DFT-r2SCAN gives a Ga atom (bonded to 5 O; 3.84 Å from the defect) at an O vacancy holding one H (charge -1; as H on metal; the missing O was bonded to 2 Ga and 1 Zn; nearest metals Ga at 1.4 Å, Ga at 1.8 Å, Zn at 2.8 Å, Ga at 3.2 Å and Ga at 3.3 Å) in amorphous gallium zinc oxide with an atomic Ga:Zn ratio of 5:1 (remark: not checked against measurements; a learned potential made the glass; metals trap two of the electrons; without the cell's charged background, about 0.2 eV higher per unit of positive charge; with the core hole its sign may differ) an initial-state chemical shift of the Ga 1s binding energy from its mean in the defect-free film of 0.03 eV and a Ga 1s BE shift (initial state only, same atom, defective minus pristine) of -0.10 eV.